Calculated properties

InAg4Mg3 (R-3m, no. 166), (01-18) face by r2SCAN → work function 4.21 eV
Li3ReN3 (P21/c) by HSE06 → computed least direct gap 2.78 eV
TiNbC2 (R-3m), (10-14) surface by the study of adsorption in BEEF-vdW (on RPBE's structures) → spread of the adsorption energy of H over BEEF-vdW's ensemble 0.10 eV, spread of the adsorption energy of OH over BEEF-vdW's ensemble 0.31 eV, spread of the adsorption energy of H less that of OH over BEEF-vdW's ensemble 0.35 eV
ScCsO2 (Fd-3m, no. 227), (331) face by r2SCAN (remark: perhaps lowered by a distortion) → surface energy 0.78 J/m2